First-principles data

Q: What does r2SCAN+rVV10 give for P-31m SrSb2O6(10-11) on an I-42d ZnSnSb2(110) substrate?
A: The work per unit area to separate the interface into two free surfaces is 0.88 J/m^2, the minimum atom–atom distance between film and substrate is 1.90 angstrom and the dipole potential step across the interface is 0.46 eV.

Task: estimate the DFT-r2SCAN result for the SiGe(110)/YGa interface.
Answer: interface energy E_int -0.14 J/m^2

Task: estimate the DFT-r2SCAN result for the AlN(000-1)/YCu5 interface.
Answer: interface energy E_int 1.54 J/m^2

Task: estimate the r2SCAN+rVV10 with HSE06 band edges result for Fm-3m KH(100) with a P42/nmc HfO2(001) overlayer.
Answer: valence band offset E_v(HfO2) − E_v(KH) -1.22 eV and conduction band offset E_c(HfO2) − E_c(KH) 0.58 eV

Q: What does r2SCAN+rVV10 with HSE06 band edges give for F-43m AlP(110) with a P21/c Sr2B2O5(001) overlayer?
A: The valence band offset E_v(Sr2B2O5) − E_v(AlP) is -3.88 eV and the conduction band offset E_c(Sr2B2O5) − E_c(AlP) is 0.02 eV.

Task: estimate the r2SCAN+rVV10 with HSE06 band edges result for I-42d CuAlSe2(110) with a F-43m AlAs(110) overlayer (remark: this method missed its lab check).
Answer: conduction band offset E_c(AlAs) − E_c(CuAlSe2) -0.07 eV

Q: What does r2SCAN with HSE06 band edges give for the GaN(10-10)/HfRh interface (remark: this method failed its lab check)?
A: The n-type Schottky barrier is 0.62 eV and the p-type Schottky barrier is 2.53 eV.

Q: What does r2SCAN+rVV10 give for F-43m SiGe(110) on a P-4m2 InGaP2(100) [zincblende (110)] substrate, fit 3?
A: The reversible work per unit area to separate the interface into two free surfaces is 1.73 J/m^2, the d_min across the interface is 2.28 angstrom and the potential energy step across the interfacial dipole layer is 0.03 eV.

Task: estimate the r2SCAN+rVV10 result for Pm-3m Ti3AlN(100) on Im-3m Li(110).
Answer: work per unit area to separate the interface into two free surfaces 1.78 J/m^2, minimum atom–atom distance between film and substrate 2.91 angstrom and ΔΦ (Ti3AlN relative to Li) 0.82 eV

Task: estimate the r2SCAN+rVV10 with HSE06 band edges result for R-3m CdCN2(01-12) with a Pmc21 AlGaN2(100) [wurtzite (11-20)] overlayer.
Answer: valence band offset E_v(AlGaN2) − E_v(CdCN2) -0.31 eV and conduction band offset E_c(AlGaN2) − E_c(CdCN2) 0.49 eV

Task: estimate the r2SCAN+rVV10 result for I-42d AgAlS2(103) on a Pnma GeS(001) substrate.
Answer: work per unit area to separate the interface into two free surfaces 0.49 J/m^2, minimum atom–atom distance between film and substrate 2.24 angstrom and dipole potential step across the interface 0.94 eV

Q: What does DFT-r2SCAN give for a film of largely disordered Al on ZrO2, with 7 interfacial O atoms per nm² (remark: a learned potential made the glass; this method failed its lab check)?
A: The Φ_m,eff is 3.405 eV.

Q: What does r2SCAN with HSE06 band edges give for the InGaP2(110)/AuCu interface (remark: this method failed its lab check)?
A: The n-type Schottky barrier is 1.05 eV and the p-type Schottky barrier is 0.68 eV.

Task: estimate the r2SCAN+rVV10 with HSE06 band edges result for Fm-3m PbSe(100) with a P63mc BeO(10-10) overlayer.
Answer: valence band offset E_v(BeO) − E_v(PbSe) -3.76 eV

Task: estimate the r2SCAN+rVV10 result for the B-type pentoxide-structured Nb2O5(100)–Cr(110) interface (remark: this method failed a lab check: a work of adhesion's change between two substrates).
Answer: reversible work per unit area to separate the interface into two free surfaces 2.15 J/m^2, work of adhesion (capped at twice the metal surface energy) 2.15 J/m^2 and angle of contact 108 deg

Q: What does DFT-HSE06 give for C_Ge at the GaAs/Ge(110) heterointerface (1.46×10¹⁴ per cm²)?
A: The energy change on moving the impurity from bulk germanium to the interface is -0.21 eV and the change in the band offsets of GaAs relative to Ge is 0.04 eV.